LAK on r2SCAN geometries predicts that a Zn atom (bonded to 4 O; 3.67 Å from the defect) at an O vacancy holding one H (charge -1; as H on metal; the missing O was bonded to 3 Ga; nearest metals Ga at 1.2 Å, Ga at 1.8 Å, Ga at 2.8 Å, Ga at 2.9 Å and Zn at 3.5 Å) in amorphous GaZnO_x (Ga/Zn = 2/1) (remark: such values missed their lab check; a learned potential made the glass; metals trap two of the electrons) has a quadrupole coupling C_Q of ⁶⁷Zn of 32.6 MHz.

LC-ωPBE-D3(BJ)/SMD//B3LYP-D4 gives the aqueous oxidation of the Si-H bond of SiH(GeH3)2-H (a cluster model of SiGe) by H2O2 with F⁻ (3 further explicit waters, etchant at 1 mol/L, its parts already together, multistep oxidation) (remark: this method missed its lab check; the change with temperature is unreliable) a log10 of the Eyring rate per bond in s⁻¹ (80 °C, 1 mol/L of preassociated etchant) of -11.4.

LAK on r2SCAN geometries predicts that a Zn atom (bonded to 5 O at 1.97 to 2.20 Å) in amorphous In-Zn oxide (In:Zn = 1:2) (defect-free, quenched sample 6) (remark: such values missed their lab check; a learned potential made the glass) has a quadrupole coupling C_Q of ⁶⁷Zn of 11.7 MHz.

optB88-vdW on rev-vdW-DF2 geometries predicts that an ordered monolayer of the amine C4H11N (R-NH2 → RNH2*, R = butyl) on uncoated hexagonal La2O3 (0001) (2.99 × 10¹⁴ molecules/cm², 2 per cell) (remark: not checked against measurements) has a reaction energy per molecule (from the uncoated surface and the gas, negative if favourable) of -1.19 eV.

r2SCAN+rVV10 predicts that the etch step (*O)3SiCl + HCl(g) + H2O(g) → (*O)2SiCl2 + *OH + H2O(g) (HCl breaking the Si-O back bond, with H2O as the proton's relay) on α-cristobalite SiO2(101) slab terminated by 4.9 single Si–OH groups per nm² of surface (simulation box with 1.63 nm² in-plane area) (remark: charges from the smooth valence density) has a Bader charge of the reacting Si atom at the transition state of 3.11 e and a Bader charge of the reacting Cl atom at the transition state of -0.74 e.

DFT (LDA) gives wurtzite ZnO with 25% Ca on the cation sublattice ((0001) layer under equibiaxial strain of +1%, one Zn36Ca12O48 special quasi-random cell, domain-wall-free polarity inversion through the h-BN-like layered structure) (remark: the same calculation in r2SCAN+rVV10 missed its lab check; real films switch at far lower fields) an intrinsic coercive field from the path's steepest slope (forward) of 18.0 MV/cm and an intrinsic coercive field from the path's steepest slope (backward) of 17.4 MV/cm.

r2SCAN+rVV10 predicts that GaN, layered hexagonal, buckling suppressed by constraint, cation-site dopants Ca (4.17%) and Ge (4.17%) (fully relaxed, single Ga44Ca2Ge2N48 SQS) (remark: not checked against measurements) has a lattice constant a of 3.332 Å and a lattice constant c of 4.674 Å.

r2SCAN+rVV10 gives Al0.67Sc0.33N, layered hexagonal, buckling suppressed by constraint, cation-site dopants Mg (4.17%) and Hf (4.17%) (fully relaxed, single Al28Sc16Hf2Mg2N48 SQS) a mean Bader charge of Al of 2.51 e, a mean Bader charge of Sc of 1.88 e, a mean Bader charge of Hf of 2.35 e, a mean Bader charge of Mg of 1.70 e and a mean Bader charge of N of -2.26 e.

rev-vdW-DF2 gives the reaction SiH4* → SiH3* + H* on Ni-terminated δ-Ni2Si(100) (axes b < a < c) precovered with 5.7 Cl per nm² (slab area 1.05 × 10⁻¹⁴ cm² per cell) (remark: not checked against measurements) a reaction energy (each species adsorbed separately) of -0.16 eV.

RPBE on r2SCAN+rVV10 geometries predicts that the Mo/o-ZrO2/Mo stack in short circuit ((001)-oriented Pca2_1 film, (110)-oriented metal) (8 cation planes thick, bcc Mo strained to fit the film, abrupt single-domain model, polarization counted from cubic fluorite, with 1/2 F added for each outermost cation at its top interface) (remark: not checked against measurements; such voltages were far off in lab checks, mostly with the wrong sign) has a built-in voltage (top electron barrier minus bottom, at zero displacement field) of 0.08 V.

ωB97M-V//ωB97X-D3(BJ) gives the gas-phase ion-pair formation e⁻ + Ni(allyl)(hfac) → Ni(hfac)⁻ + allyl⁺ + e⁻ (hfac: hexafluoroacetylacetonato) (remark: not checked against measurements; a ground state's spin is unsure) a thermochemical threshold energy at 0 K of 9.00 eV.

LAK with a full core hole on r2SCAN geometries predicts that an O atom (neighbours Ga at 1.86 Å (which has 4 O), Ga at 1.93 Å (5 O), In at 2.28 Å (6 O), In at 2.37 Å (6 O)) in amorphous mixed oxide of indium, gallium and zinc in the atomic proportions 3:2:1 (quenched sample no. 8, free of defects, convolved with a 1 eV broadening function, energies calibrated on the observed peak of ZnO) (remark: such values missed their lab check; a learned potential made the glass) has an onset of the O K-edge absorption (where the cross-section reaches 0.25 Mb) of 532.69 eV, a centroid of the O K-edge absorption (over 528 to 548 eV) of 538.55 eV, a peak energy of the O K-edge absorption (1st of 2 peaks) of 534.5 eV and a peak energy of the O K-edge absorption (2nd of 2 peaks) of 536.5 eV.

DFT (r2SCAN) predicts that Ni interstitial in hydrogenated amorphous silicon carbonitride (a-SiCN:H, 21 at.% H) (charge state +2, averaged over the lowest-energy site in each cell) (remark: the glass is a bond-switching model; the guest binds to a flaw of the glass in some cells) has a Bader charge of Ni of 0.21 e and a net spin moment of 0.0 μB.

hybrid DFT (HSE06) predicts that a Cl atom occupying a C lattice site paired with a P atom occupying a Si lattice site in 4H-SiC [P63mc, no. 186] (lowest-energy configuration for each charge state) (remark: not checked against measurements) has a change in formation energy at a hydrostatic volume change of -1.5% (charge +2, Fermi level at the valence band top) of 227 meV, a change in formation energy at a hydrostatic volume change of +1.5% (charge +2, Fermi level at the valence band top) of -225 meV, a change in formation energy at -2% biaxial strain in the (001) plane (charge +2, Fermi level at the valence band top) of 735 meV, a change in formation energy at +2% biaxial strain in the (001) plane (charge +2, Fermi level at the valence band top) of -427 meV, a change in formation energy at -1% strain under uniaxial stress along [100] in the most favourable orientation (charge +2, Fermi level at the valence band top) of 207 meV and a change in formation energy at +1% strain under uniaxial stress along [100] in the most favourable orientation (charge +2, Fermi level at the valence band top) of -71 meV.

ωB97M-V without VV10//ωB97X-D3(BJ) predicts that gaseous TaO(OH)(OtBu)2 (name: bis(tert-butoxo)(hydroxo)oxotantalum) has a dipole moment of 1.03 D.

BEEF-vdW on rescaled rev-vdW-DF2 geometries gives Zr in place of one Ru atom 0.7 Å below the Ru(10-10) surface (remark: the same calculation in rev-vdW-DF2 missed its lab check on pure metals) a substitution energy (Zr taken from solid Zr, Ru returned to solid Ru) of -1.36 eV and a segregation energy (from the like site 4.6 Å deep, negative if this site is favored) of -0.87 eV.

r2SCAN+rVV10 predicts that Ta adsorbed on free-standing single-layer 2H-MoS2 (remark: the same atoms are lower as another defect; not checked against measurements) has a formation energy when neutral (from bcc Ta) of 4.90 eV.

TASK on r2SCAN geometries predicts that AlAs (F-43m) with Si replacing 3.12% of the As atoms (6.8×10²⁰ cm⁻³) (neutral dopants in a periodic supercell, undoped r2SCAN lattice parameters, without SOC) (remark: not checked against measurements) has a spectral weight kept by the unfolded band (at the Fermi surface) of 68 %, a share of the band on Si (at the Fermi surface) of 13 % and a share of the band on the replaced atom before doping (at the Fermi surface) of 2.6 %.

rev-vdW-DF2 gives solid Gd(bipy)(hfac)3 (hypothetical molecular crystal isostructural with the Tb analogue, space group P-1, 4 f.u. per primitive cell, ordered approximation to a disordered crystal) a density of 2.075 g/cm³.

HSE06 ΔSCF on r2SCAN geometries gives an O atom (neighbours Ga at 1.89 Å (which has 5 O), Ga at 1.95 Å (6 O), Ga at 2.02 Å (5 O)) in amorphous InGaO_x (In/Ga = 1/5) (quenched sample no. 8, free of defects) (remark: not checked against measurements; a learned potential made the glass) a core-level O 1s binding-energy shift (relative to its element's mean in the defect-free film) of -0.33 eV.

TASK predicts that O_i near the SiO2/4H-SiC interface on the polar c-plane faces (0.6 Å into the amorphous SiO2 from interface 2, the C face, (000-1), of 4H-SiC against SiO2, bonded to 1 C + 2 Si at charge +2, bonded to 2 Si at charge -2) (remark: one site in one model; the same calculation in HSE06 missed its lab check) has an effective correlation energy U (charge 0) of 3.83 eV and an effective correlation energy U (charge -1) of -0.13 eV.

DFT (r2SCAN) gives a Ga atom (bonded to 5 O; 2.69 Å from the defect) at interstitial H (charge +1; as a hydroxyl; nearest metals In at 2.5 Å, Ga at 2.7 Å, In at 2.7 Å, In at 2.8 Å and Ga at 2.9 Å) in amorphous InGaO_x (In/Ga = 1/1) (remark: such values missed their lab check; a learned potential made the glass) a quadrupole coupling C_Q of ⁷¹Ga of 24.6 MHz and a field-gradient asymmetry η of 0.57.

HSE06 ΔSCF on r2SCAN+rVV10 geometries predicts that an S atom (bonded to H and C, and to Ti of the surface) of intact adsorbed HexSH on hydroxylated anatase TiO2(001) at a terminal OH coverage of 4.7 nm⁻² (adsorbed at a surface density of 0.78 × 10¹⁴ per cm²) (remark: its lab check passed, but had no case like this; the real surface's full reconstruction is left out) has a core-level S 2p3/2 binding energy (from the vacuum level of the adsorbate-free surface, calibrated to one measured line) of 169.04 eV.

PBEsol on r2SCAN+rVV10 geometries predicts that an unsupported (101) thin film of I41/amd anatase TiO2 with a thickness of 6 metal-atom layers (2 × 1 lateral supercell, no passivation, Y_Ti ×2 and V_O ×1 per 39 Å² cell, dopants in the mid-slab layers) (remark: not checked against measurements) has a solution energy (taking up bixbyite Y2O3 and giving off rutile TiO2) of 1.015 eV per Y and a magnitude of the change on doping in the vacuum-level step of 0.16 eV.

r2SCAN on HSE06 geometries predicts that Au at a substitutional site paired with Se at a substitutional site in diamond cubic Si (charge +1, spin 1, about C3v symmetry, nucleus: Si with 4 Si at 2.35 to 2.36 Å, 5.84 Å from the atom with the most spin, mean of 3 alike) (remark: the ground state is unsure) has a net spin on the atom (in its Voronoi cell) of 0.021 electrons.

PBEsol on HSE06 geometries predicts that a C atom occupying a Si lattice site paired with a Ti atom occupying a Si lattice site in beta-Si3N4 (charge -3, spin 1/2, about C1 symmetry, nucleus: Ti with 4 N at 1.91 to 2.07 Å, part of the defect and with the most spin) (remark: not checked against measurements; the sign means little, as η is near 1) has a quadrupole coupling eQVzz/h of ⁴⁷Ti of 34.8 MHz.

PBEsol on HSE06 geometries gives a Ge atom occupying a Ga lattice site paired with a native O interstitial in monoclinic Ga2O3 (charge 0, spin 1/2, on the Ga site with 4 O at a mean 1.84 Å, about C1 symmetry, nucleus: Ga with 4 O at 1.83 to 1.86 Å, 2.64 Å from the atom with the most spin) (remark: this charge is never the stable one; the isotropic part lacks core polarization) an isotropic ⁶⁹Ga hyperfine coupling a of -34.6 MHz and an axial ⁶⁹Ga hyperfine coupling b (A∥ = a + 2b) of -0.54 MHz.

hybrid DFT (HSE06) predicts that the F_O defect in a-Ga-Zn-O (Ga/Zn = 1/1) (original O-site coordination: 1 Ga + 2 Zn at 1.79, 1.90 and 1.95 Å, respectively) (remark: a learned potential made the glass; not checked against measurements; one site in one model) has a Fermi level, counted upwards from the conduction band minimum, at which the ion takes two electrons and parts into a neutral O vacancy and a distant ion (charge +1) of -0.16 eV.

PBEsol on HSE06 geometries predicts that Fe at a substitutional site in diamond (C) (charge +1, spin 1/2, about D2d symmetry, nucleus: Fe with 4 C at 1.75 Å, part of the defect and with the most spin) (remark: not a gapped ground state in this method) has a net spin on the atom (in its Voronoi cell) of 0.716 electrons.

DFT (r2SCAN) predicts that the metal atom (of those within 4 Å) whose 1s level changes most at an O vacancy (charge +2) in amorphous mixed oxide of indium, gallium and zinc in the atomic proportions 1:3:2 (remark: such values missed their lab check, which had only other elements; a learned potential made the glass; some sites include a lasting rearrangement of the glass) has a size of the quadrupole coupling C_Q of ¹¹⁵In (mean over 6 sites where that is In) of 209 MHz, a size of the quadrupole coupling C_Q of ¹¹⁵In (lowest of 6 sites where that is In) of 119 MHz, a size of the quadrupole coupling C_Q of ¹¹⁵In (highest of 6 sites where that is In) of 379 MHz and a scatter (1σ) of the size of the quadrupole coupling C_Q of ¹¹⁵In (over 6 sites where that is In) of 105 MHz.

r2SCAN+rVV10 predicts that a top Fe atom (originally bonded to 5 F) on fivefold site of FeF3(01-12) (periodic surface cell, 1.33 nm² in area) has a Bader charge of the Fe atom of 2.07 e and a length of the Fe atom's shortest bond to the surface of 1.85 Å.

B3LYP-D4/C-PCM gives the first transition state in the aqueous cleavage of the Si-C bond of SiF3-CH2NH2 (a cluster model of a low-k film, as made or after a plasma) by OH⁻ (3 further explicit waters, etchant at 1 mol/L, associative path; at this point: Si-O forms and H transfer) a Si-C distance (bond to the leaving group) of 1.845 Å, a magnitude of the imaginary frequency of 64 cm-1, a Si-O distance (forming bond) of 3.000 Å and an angle between the forming bond and the bond to the leaving group of 85 degrees.